Computed values

formula	symmetry	method	volume per atom [Å³/atom]
Tl2InSe3	Ibam	r²SCAN+rVV10	28.0
NaPtGa<sub>2</sub> intermetallic	No. 63	r²SCAN+rVV10	17.7
K2SbOF5	P31	r²SCAN+rVV10	15.0
Sc2Zr4GeSe12	C2/m	DFT-r2SCAN	26.3
indium gallium selenide (In<sub>10</sub>Ga<sub>4</sub>Se<sub>21</sub>)	No. 159	r²SCAN+rVV10	27.1
nickel tantalum oxide (Ni<sub>3</sub>Ta<sub>7</sub>O<sub>20</sub>)	No. 65	DFT-r2SCAN	11.3
PtSO4	Pccm	DFT-r2SCAN	13.5
Ni<sub>6</sub>GaGe<sub>2</sub>Sb	No. 14	DFT-r2SCAN	13.2
vanadium sulfide (V<sub>17</sub>S<sub>32</sub>)	No. 12	DFT-r2SCAN	18.0
Nd(HF)(BF<sub>4</sub>)<sub>2</sub>F	No. 11	DFT-r2SCAN	12.0
K<sub>2</sub>Ge(PO<sub>4</sub>)<sub>2</sub>	No. 147	r²SCAN+rVV10	13.7
KZn₅V₅O₁₇(SO₄)	P1	r²SCANh	12.6
WCr intermetallic	No. 221	DFT-r2SCAN	13.7
Li5Al3Se6I2	I-43m	r²SCAN+rVV10	24.5
iridium nitride (Ir<sub>7</sub>N<sub>2</sub>)	No. 164	r²SCAN+rVV10	12.8
cesium tantalum fluoride (CsTaF<sub>6</sub>)	No. 148	DFT-r2SCAN	18.2
Sb<sub>6</sub>As<sub>8</sub>Te<sub>21</sub>	No. 159	r²SCAN+rVV10	31.7
Ni<sub>2</sub>SbAs	No. 59	DFT-r2SCAN	15.6
LiNd<sub>3</sub>CuHf(SO<sub>4</sub>)<sub>4</sub>(TeO<sub>3</sub>)<sub>4</sub>	No. 1	r²SCAN+U	14.2
cobalt gold germanide (Co<sub>18</sub>Au<sub>20</sub>Ge<sub>3</sub>)	No. 139	DFT-r2SCAN	14.5
cesium nickel selenide (Cs<sub>3</sub>Ni<sub>2</sub>Se<sub>4</sub>)	No. 2	DFT-r2SCAN	34.2
Nb<sub>3</sub>Co<sub>2</sub>Au<sub>3</sub> intermetallic	No. 99	DFT-r2SCAN	15.9
sodium yttrium copper oxide (NaY<sub>2</sub>CuO<sub>4</sub>)	No. 164	DFT-HSE06	14.5
Mg3Be8SnTe12	P1	HSEsol	25.5